Computed values

antipolar orthorhombic (Pbca) Hf0.5Zr0.5O2 doped with 12.5 cat.% Ce, on a (111) polar-phase template at +2% epitaxial strain, in its own energetically favored orientation, one Hf14Zr14Ce4O64 quasirandom configuration | r²SCAN+rVV10 | mean atomic charge of Ce from Bader analysis: 2.41 e | mean atomic charge of Hf from Bader analysis: 2.73 e | mean atomic charge of Zr from Bader analysis: 2.69 e | mean atomic charge of O from Bader analysis: -1.34 e